Simulation summary

CoAu6 [R-3m]; PET-OMat-S (machine-learned potential); elastic stiffness constant C44 1.60 GPa; Poisson's ratio (Voigt–Reuss–Hill average) 0.475
Ga₂SeSi [No. 122]; MACE-MPA-0+D3(BJ) (machine-learned potential); elastic stiffness constant C44 28.25 GPa; Poisson's ratio (Voigt–Reuss–Hill average) 0.328; aggregate compressional wave velocity V_P 4.583 km s⁻¹; v_t (polycrystal) 2.320 km s⁻¹; θ_D from elastic constants 273.3 K
barium zinc silicide (BaZn₂Si) [No. 160]; MACE-MPA-0 (machine-learned potential); elastic stiffness constant C44 27.17 GPa; Poisson's ratio (Voigt–Reuss–Hill average) 0.265; aggregate compressional wave velocity V_P 3.776 km s⁻¹; v_t (polycrystal) 2.134 km s⁻¹; θ_D from elastic constants 243.3 K
chromium silver zinc telluride (Cr₄AgZnTe₈) [No. 216]; DFT-PBEsol; elastic stiffness constant C44 18.63 GPa; largest on-site spin moment 2.987 Bohr magnetons; Poisson's ratio (Voigt–Reuss–Hill average) 0.365; aggregate compressional wave velocity V_P 3.621 km s⁻¹; v_t (polycrystal) 1.669 km s⁻¹; θ_D from elastic constants 190.2 K
potassium uranium fluoride (KUF₆) [No. 148]; DFT-HSE06 (remark: doubtful); elastic stiffness constant C44 4.16 GPa; Poisson's ratio (Voigt–Reuss–Hill average) 0.302; aggregate compressional wave velocity V_P 1.856 km s⁻¹; v_t (polycrystal) 0.988 km s⁻¹; θ_D from elastic constants 125.9 K
silver copper fluoride (Ag₃CuF₈) [No. 166]; PET-MAD-S 1.6 (machine-learned potential); elastic stiffness constant C44 25.58 GPa; Poisson's ratio (Voigt–Reuss–Hill average) 0.364; aggregate compressional wave velocity V_P 4.841 km s⁻¹; v_t (polycrystal) 2.239 km s⁻¹; θ_D from elastic constants 322.4 K
intermetallic Mg₄IrPdIn₂ [No. 187]; MACE-MPA-0 (machine-learned potential); elastic stiffness constant C44 24.07 GPa; Poisson's ratio (Voigt–Reuss–Hill average) 0.340; aggregate compressional wave velocity V_P 4.041 km s⁻¹; v_t (polycrystal) 1.988 km s⁻¹; θ_D from elastic constants 244.5 K
intermetallic V₂Rh₂GaAl [No. 187]; MACE-MPA-0 (machine-learned potential); elastic stiffness constant C44 9.96 GPa; Poisson's ratio (Voigt–Reuss–Hill average) 0.407; aggregate compressional wave velocity V_P 5.222 km s⁻¹; v_t (polycrystal) 2.071 km s⁻¹; θ_D from elastic constants 289.3 K
intermetallic CoAgCu₃ [No. 160]; MACE-MPA-0 (machine-learned potential); elastic stiffness constant C44 36.04 GPa; Poisson's ratio (Voigt–Reuss–Hill average) 0.343; aggregate compressional wave velocity V_P 4.516 km s⁻¹; v_t (polycrystal) 2.210 km s⁻¹; θ_D from elastic constants 313.0 K
intermetallic V₅ReRu₄ [No. 123]; MACE-MPA-0 (machine-learned potential); elastic stiffness constant C44 98.84 GPa; Poisson's ratio (Voigt–Reuss–Hill average) 0.359; aggregate compressional wave velocity V_P 5.661 km s⁻¹; v_t (polycrystal) 2.656 km s⁻¹; θ_D from elastic constants 372.0 K
intermetallic TaPtNi₂ [No. 123]; EAM (force field); elastic stiffness constant C44 108.7 GPa; Poisson's ratio (Voigt–Reuss–Hill average) 0.365; aggregate compressional wave velocity V_P 4.184 km s⁻¹; v_t (polycrystal) 1.931 km s⁻¹; θ_D from elastic constants 274.8 K
Al₂Ga₅N₅Sb₂ [No. 160]; MACE-MPA-0 (machine-learned potential); elastic stiffness constant C44 6.97 GPa; Poisson's ratio (Voigt–Reuss–Hill average) 0.359
cadmium mercury zinc sulfide (CdHg₂Zn₂S₅) [No. 160]; Stillinger-Weber (force field); elastic stiffness constant C44 26.58 GPa; Poisson's ratio (Voigt–Reuss–Hill average) 0.328; aggregate compressional wave velocity V_P 4.578 km s⁻¹; v_t (polycrystal) 2.317 km s⁻¹; θ_D from elastic constants 272.8 K
intermetallic Co₈Ru [No. 139]; DFT-PBEsol; elastic stiffness constant C44 166.6 GPa; largest on-site spin moment 1.601 Bohr magnetons; Poisson's ratio (Voigt–Reuss–Hill average) 0.273; aggregate compressional wave velocity V_P 6.199 km s⁻¹; v_t (polycrystal) 3.463 km s⁻¹; θ_D from elastic constants 519.9 K
Mg₅PbSSe₅ [No. 146]; PET-MAD-S 1.6 (machine-learned potential); elastic stiffness constant C44 14.94 GPa; Poisson's ratio (Voigt–Reuss–Hill average) 0.364; aggregate compressional wave velocity V_P 3.955 km s⁻¹; v_t (polycrystal) 1.827 km s⁻¹; θ_D from elastic constants 203.3 K
CdZn6Te7 [R3m]; Stillinger-Weber (force field); elastic stiffness constant C44 17.69 GPa; Poisson's ratio (Voigt–Reuss–Hill average) 0.323; aggregate compressional wave velocity V_P 3.686 km s⁻¹; v_t (polycrystal) 1.886 km s⁻¹; θ_D from elastic constants 204.4 K
intermetallic Co₂NiCu₃ [No. 156]; EAM (force field); elastic stiffness constant C44 46.07 GPa; Poisson's ratio (Voigt–Reuss–Hill average) 0.313; aggregate compressional wave velocity V_P 5.009 km s⁻¹; v_t (polycrystal) 2.615 km s⁻¹; θ_D from elastic constants 385.8 K
intermetallic CaScPb₆ [No. 123]; PET-OMat-S (machine-learned potential); elastic stiffness constant C44 14.96 GPa; Poisson's ratio (Voigt–Reuss–Hill average) 0.372; aggregate compressional wave velocity V_P 2.492 km s⁻¹; v_t (polycrystal) 1.126 km s⁻¹; θ_D from elastic constants 122.6 K
In5N3As2 [R3m]; PET-OMat-S (machine-learned potential); elastic stiffness constant C44 26.38 GPa; Poisson's ratio (Voigt–Reuss–Hill average) 0.340; Vickers hardness H_V from an empirical formula 3.975 GPa; aggregate compressional wave velocity V_P 4.213 km s⁻¹; v_t (polycrystal) 2.075 km s⁻¹; θ_D from elastic constants 252.2 K
lead zinc telluride (PbZn₅Te₆) [No. 156]; SevenNet-0 (machine-learned potential); elastic stiffness constant C44 6.25 GPa; Poisson's ratio (Voigt–Reuss–Hill average) 0.374; aggregate compressional wave velocity V_P 3.034 km s⁻¹; v_t (polycrystal) 1.360 km s⁻¹; θ_D from elastic constants 144.0 K
intermetallic Mg₅PrLu₂ [No. 139]; PET-OMat-S (machine-learned potential); elastic stiffness constant C44 34.87 GPa; Poisson's ratio (Voigt–Reuss–Hill average) 0.273; aggregate compressional wave velocity V_P 3.700 km s⁻¹; v_t (polycrystal) 2.068 km s⁻¹; θ_D from elastic constants 231.2 K
intermetallic HgScAu [No. 189]; PET-OMat-S (machine-learned potential); elastic stiffness constant C44 41.12 GPa; Poisson's ratio (Voigt–Reuss–Hill average) 0.344; aggregate compressional wave velocity V_P 3.386 km s⁻¹; v_t (polycrystal) 1.650 km s⁻¹; θ_D from elastic constants 201.5 K
titanium phosphide [No. 225]; DFT-PBEsol; elastic stiffness constant C44 55.70 GPa; Poisson's ratio (Voigt–Reuss–Hill average) 0.258; aggregate compressional wave velocity V_P 7.781 km s⁻¹; v_t (polycrystal) 4.443 km s⁻¹; θ_D from elastic constants 595.7 K
Bi₄Ca₄CsK₂Rb [No. 107]; SevenNet-l3i5 (machine-learned potential); elastic stiffness constant C44 3.32 GPa; Poisson's ratio (Voigt–Reuss–Hill average) 0.366; aggregate compressional wave velocity V_P 2.280 km s⁻¹; v_t (polycrystal) 1.048 km s⁻¹; θ_D from elastic constants 100.1 K
AsCuIn₂Se₂ [No. 119]; DFT-PBEsol; elastic stiffness constant C44 31.53 GPa; Poisson's ratio (Voigt–Reuss–Hill average) 0.328; aggregate compressional wave velocity V_P 3.993 km s⁻¹; v_t (polycrystal) 2.020 km s⁻¹; θ_D from elastic constants 229.3 K
intermetallic Ni₇Ag₂ [No. 189], at the lattice parameters of Ni₇Cu₂; MACE-MPA-0 (machine-learned potential); elastic stiffness constant C44 27.30 GPa; Poisson's ratio (Voigt–Reuss–Hill average) 0.421; aggregate compressional wave velocity V_P 5.887 km s⁻¹; v_t (polycrystal) 2.171 km s⁻¹; θ_D from elastic constants 328.6 K
As₂CuIn₃S₂ [No. 115]; BEEF-vdW; elastic stiffness constant C44 29.81 GPa; Poisson's ratio (Voigt–Reuss–Hill average) 0.306; aggregate compressional wave velocity V_P 4.043 km s⁻¹; v_t (polycrystal) 2.139 km s⁻¹; θ_D from elastic constants 239.8 K
Nb3Al [P4/mmm]; MACE-MPA-0 (machine-learned potential); elastic stiffness constant C44 55.56 GPa; Poisson's ratio (Voigt–Reuss–Hill average) 0.337; aggregate compressional wave velocity V_P 5.736 km s⁻¹; v_t (polycrystal) 2.847 km s⁻¹; θ_D from elastic constants 366.2 K; vs experiment: Nb3Al (Pm-3n): longitudinal speed of sound = 5.76 km/s (polycrystal, 300 K), Debye temperature = 290 K
intermetallic Hf₂Mn₃Ni [No. 166]; PET-OMat-S (machine-learned potential); elastic stiffness constant C44 75.76 GPa; Poisson's ratio (Voigt–Reuss–Hill average) 0.343; aggregate compressional wave velocity V_P 4.887 km s⁻¹; v_t (polycrystal) 2.388 km s⁻¹; θ_D from elastic constants 332.8 K
intermetallic Mo₃Ta₅ [No. 123]; PET-OMat-S (machine-learned potential); elastic stiffness constant C44 40.83 GPa; Poisson's ratio (Voigt–Reuss–Hill average) 0.380; aggregate compressional wave velocity V_P 4.458 km s⁻¹; v_t (polycrystal) 1.963 km s⁻¹; θ_D from elastic constants 255.7 K
manganese cobalt silicide (Mn₂Co₃Si) [No. 194]; PET-OMat-S (machine-learned potential); elastic stiffness constant C44 58.23 GPa; Poisson's ratio (Voigt–Reuss–Hill average) 0.311; aggregate compressional wave velocity V_P 5.244 km s⁻¹; v_t (polycrystal) 2.746 km s⁻¹; θ_D from elastic constants 400.5 K
potassium copper arsenide (KCu₄As₃) [No. 123]; PET-OMat-S (machine-learned potential); elastic stiffness constant C44 18.94 GPa; Poisson's ratio (Voigt–Reuss–Hill average) 0.317; aggregate compressional wave velocity V_P 3.390 km s⁻¹; v_t (polycrystal) 1.755 km s⁻¹; θ_D from elastic constants 217.9 K